Computed values

Within r2SCAN+rVV10, the (11-23) surface of HgReCl6 [R-3] is found to have a surface formation energy of 0.3 J m-2.
RuNF2 [C2/c] was studied in r2SCAN+rVV10, where its calculated energy band gap equals 1.1 eV.
Within r2SCAN, the (211) surface of Rh2WO6 [P42/mnm] is found to have a work function φ of 5.6 eV.
Within r2SCAN, K$_3$Ni$_3$GeTa$_3$O$_{17}$ [#156] is found to have an enthalpy of formation of -2.1 eV/atom.
MgTi$_2$Au [#47] was studied in r2SCAN, where its mass per unit volume equals 7.64 g/cm3, its E$_{hull}$ (compound itself excluded from the hull) equals 77 meV per atom, its cohesive energy E$_c$ equals 3.95 eV/atom and its DOS at E$_F$ equals 0.69 per eV per atom.
Ag2AlO(BO3) [P-3] was studied in r2SCAN, where its cell volume per atom equals 11 Å3/atom.
Within r2SCAN, Cr8Ga4CN3 [P63/mmc] is found to have a mass per unit volume of 6.62 g/cm3, an E$_{hull}$ (compound itself excluded from the hull) of 21 meV per atom, a cohesive energy E$_c$ of 4.20 eV/atom and a DOS at E$_F$ of 0.34 per eV per atom.
NaAu3Al4 [P4/mmm] was studied in r2SCAN, where its enthalpy of formation equals -0.4 eV/atom.
C15 TiCo$_2$ was studied in r2SCAN+DMFT at 600 K with a fixed double counting, paramagnetic, where its band gap of the paramagnetic state from DMFT equals 0.0 eV, its mass enhancement m*/m from DFT+DMFT equals 1.36, its DMFT Sommerfeld coefficient per mole of formula units equals 14.3 mJ/(mol K²), its DMFT local moment μ$_{loc}$ (instantaneous) equals 1.6 μ_B and its long-time local moment from DMFT equals 0.20 μ_B.
Within r2SCAN+rVV10, MnFeSe2I [P-1] is found to have a net spin moment of 0.0 μ_B/atom.
The (010) surface of SbO2 [Pna21] was studied in r2SCAN (remark: perhaps lowered by a distortion), where its surface formation energy equals 1.0 J m-2.
Within r2SCAN, the (1 0 0) face of Ca$_3$Hf$_2$O$_7$ [#36] is found to have a surface formation energy of 1.0 J m-2.
Within r2SCAN+U, Sr$_2$LaAlO$_5$ [#11] (ISPIN = 1) is found to have a mass per unit volume of 5.63 g/cm3.
Within r2SCAN+rVV10, Ge5Se4S [Cc] is found to have a net spin moment of 0.0 μ_B/atom.
Ca$_2$MgI$_6$ [#162] was studied in r2SCAN, where its enthalpy of formation equals -1.6 eV/atom.
Within r2SCAN+rVV10, the (01-18) surface of Ni4Pd [R-3m] is found to have a work function φ of 4.8 eV.